Calculated properties

the reaction N2H4* → 2 NH2* on Mo(321) precovered with 3.0 (CH3)3CN per nm² (1.67 nm² cell) was studied in rev-vdW-DF2 (remark: this method missed its lab check on clean surfaces' barriers; the layer has a lower arrangement that the search missed; the layer rearranges into a higher form than its reference, and a lower one may exist; the search may have missed a lower arrangement of the layer; the clean surface's cell may differ in width), where its ΔE_TS relative to the clean surface (gas-phase reference for both) equals 0.33 eV. the reaction Ru(acac)2(CO)2* → Ru(CH3C(O)CHC(CH2)O)(acac)(CO)2* + H* on Ru(0001) precovered with 4.4 C2H5 per nm² (1.59 nm² cell, acac: acetylacetonate) was studied in RPBE//rev-vdW-DF2 (remark: the layer rearranges into a higher form than its reference, and a lower one may exist; the search may have missed a lower arrangement of the layer; the top lies below the separated reactants or products), where its ΔE_TS relative to the clean surface (gas-phase reference for both) equals 2.68 eV. the splitting of surface-bound CH3CH(CH3)OH into surface-bound CH3CH(CH3)O and one hydrogen adatom on rhodium (111) precovered with methylcyclopentadienyl at an areal density of 1.9 nm⁻² (1.57 nm² cell) was studied in r2SCAN+rVV10//rev-vdW-DF2 (remark: the same calculation in rev-vdW-DF2 missed its lab check on clean surfaces' barriers; the slab's lower magnetic state isn't used; it binds differently on the clean surface; the clean surface's cell may differ in width), where its ΔE_TS relative to the clean surface (gas-phase reference for both) equals -0.02 eV. the reaction Ir(C2H4)2(acac)* → Ir(CH3C(O)CC(CH3)O)(C2H4)2* + H* on Ir(211) precovered with 6.6 CH3 per nm² (1.82 nm² cell, acac: acetylacetonate) was studied in rev-vdW-DF2 (remark: this method missed its lab check on clean surfaces' barriers; the barrier may be far too high, as the path may not begin at the reactant's lowest pose; DFT didn't follow the whole path; it binds differently on the clean surface), where its ΔE_TS relative to the clean surface (gas-phase reference for both) equals 3.15 eV.